gaseous Rh(hfac)(cod) (name: (1,5-cyclooctadiene)(hexafluoroacetylacetonato)rhodium) was studied in ωB97X-D3(BJ), where its ZPVE equals 6.912 eV. Within ωB97X-D3(BJ), gaseous Si(OMe)3(O2CH)⁺ (doublet, cation of: (formato)trimethoxysilane) is found to have a ZPVE of 4.200 eV. gaseous GaCl2(OSiMe3)⁺ (doublet, cation of: dichloro(trimethylsiloxo)gallium) was studied in ωB97X-D3(BJ), where its ZPVE equals 3.165 eV. gaseous RuF(NH2) (name: amidofluororuthenium) was studied in ωB97X-D3(BJ), where its ZPVE equals 0.698 eV, its minimum harmonic frequency ω_min equals 94 1/cm and its highest normal-mode frequency (harmonic) equals 3668 1/cm. gaseous HfBr(NMe2)⁺ (doublet, cation of: bromo(dimethylamido)hafnium) was studied in ωB97X-D3(BJ), where its ZPVE equals 2.275 eV. Within ωB97X-D3(BJ), gaseous CoCp(CO)(N2) (name: carbonyl(cyclopentadienyl)(dinitrogen)cobalt) (remark: a ground state's spin is unsure) is found to have a ZPVE of 2.788 eV. Within ωB97X-D3(BJ), gaseous Ir(MeCp)(C4H6)⁺ (doublet, cation of: (butadiene)(methylcyclopentadienyl)iridium) is found to have a ZPVE of 5.530 eV. Within ωB97X-D3(BJ), gaseous HNSi⁺ (doublet, cation of: iminosilylene) is found to have a ZPVE of 0.338 eV. gaseous GaF3(py) (name: trifluoro(pyridine)gallium) was studied in ωB97X-D3(BJ), where its ZPVE equals 2.685 eV. Within ωB97X-D3(BJ), gaseous MoCpCl⁺ (quartet, cation of: chloro(cyclopentadienyl)molybdenum) is found to have a ZPVE of 2.364 eV. gaseous Ir(CO)4⁻ (singlet, anion of: tetracarbonyliridium) was studied in ωB97X-D3(BJ), where its ZPVE equals 0.870 eV. Within ωB97X-D3(BJ), gaseous Ta(SH)3⁻ (doublet, rearranged, anion of: tris(sulfanyl)tantalum) is found to have a ZPVE of 0.696 eV, a minimum harmonic frequency ω_min of 85 1/cm and a highest normal-mode frequency (harmonic) of 2719 1/cm. Within ωB97X-D3(BJ), gaseous GaOBr⁺ (doublet, cation of: bromooxogallium) is found to have a ZPVE of 0.087 eV. Within ωB97X-D3(BJ), gaseous PO2I⁺ (doublet, cation of: iododioxophosphorus) is found to have a ZPVE of 0.238 eV. gaseous SiF3(SH)⁺ (doublet, cation of: trifluoro(sulfanyl)silane) was studied in ωB97X-D3(BJ), where its ZPVE equals 0.511 eV, its minimum harmonic frequency ω_min equals 108 1/cm and its highest normal-mode frequency (harmonic) equals 2655 1/cm. Within ωB97X-D3(BJ), gaseous CH3Cl (name: chloromethane) is found to have a ZPVE of 1.037 eV, a minimum harmonic frequency ω_min of 766 1/cm and a highest normal-mode frequency (harmonic) of 3198 1/cm. Within ωB97X-D3(BJ), gaseous As(vinyl)⁻ (doublet, anion of: vinylarsenic) is found to have a ZPVE of 1.098 eV, a minimum harmonic frequency ω_min of 291 1/cm and a highest normal-mode frequency (harmonic) of 3184 1/cm. Within ωB97X-D3(BJ), gaseous OsO4⁺ (doublet, cation of: osmium tetroxide) is found to have a ZPVE of 0.311 eV, a minimum harmonic frequency ω_min of 184 1/cm and a highest normal-mode frequency (harmonic) of 1124 1/cm. Within ωB97X-D3(BJ), gaseous TaF(NH2) (name: amidofluorotantalum) (remark: a ground state's spin is unsure) is found to have a ZPVE of 0.704 eV, a minimum harmonic frequency ω_min of 120 1/cm and a highest normal-mode frequency (harmonic) of 3669 1/cm. gaseous ZrCp2Me⁺ (singlet, cation of: bis(cyclopentadienyl)(methyl)zirconium) was studied in ωB97X-D3(BJ), where its ZPVE equals 5.611 eV. gaseous SiMe2I2⁺ (doublet, rearranged, cation of: diiododimethylsilane) was studied in ωB97X-D3(BJ), where its ZPVE equals 2.082 eV. Within ωB97X-D3(BJ), gaseous Zr(SiCl3)Cl3⁻ (doublet, anion of: trichloro(trichlorosilyl)zirconium) is found to have a ZPVE of 0.238 eV, a minimum harmonic frequency ω_min of 17 1/cm and a highest normal-mode frequency (harmonic) of 527 1/cm. gaseous SrI (name: strontium monoiodide) was studied in ωB97X-D3(BJ) (remark: the neutral has a lower form), where its ZPVE equals 0.013 eV and its harmonic wavenumber (ω_e) equals 210 1/cm. gaseous Ta(NtBu)H2 (name: (tert-butylimido)dihydridotantalum) was studied in ωB97X-D3(BJ), where its ZPVE equals 3.784 eV. Within ωB97X-D3(BJ), gaseous Au(PH3) (name: (phosphine)gold) is found to have a ZPVE of 0.714 eV, a minimum harmonic frequency ω_min of 252 1/cm and a highest normal-mode frequency (harmonic) of 2498 1/cm. Within ωB97X-D3(BJ), gaseous B(tBu)Cl2⁻ (doublet, anion of: (tert-butyl)dichloroborane) is found to have a ZPVE of 3.453 eV. gaseous MoO(OMe) (name: methoxooxomolybdenum) was studied in ωB97X-D3(BJ), where its ZPVE equals 1.212 eV, its minimum harmonic frequency ω_min equals 51 1/cm and its highest normal-mode frequency (harmonic) equals 3122 1/cm. gaseous ZnCl2(NHMe2)⁺ (doublet, in loosely held pieces, cation of: dichloro(dimethylamine)zinc) was studied in ωB97X-D3(BJ), where its ZPVE equals 2.551 eV. Within ωB97X-D3(BJ), gaseous Fe(OH) (name: hydroxoiron) (remark: a ground state's spin is unsure) is found to have a ZPVE of 0.311 eV. gaseous Hf(OiPr)4⁻ (doublet, anion of: tetraisopropoxohafnium) was studied in ωB97X-D3(BJ) (remark: the ion is at best metastable), where its ZPVE equals 10.627 eV. Within ωB97X-D3(BJ), gaseous B(OEt)3⁺ (doublet, cation of: triethoxyborane (TEB)) is found to have a ZPVE of 5.844 eV. gaseous SiI(OMe)⁺ (doublet, cation of: iodo(methoxo)silicon) was studied in ωB97X-D3(BJ), where its ZPVE equals 1.191 eV, its minimum harmonic frequency ω_min equals 58 1/cm and its highest normal-mode frequency (harmonic) equals 3217 1/cm.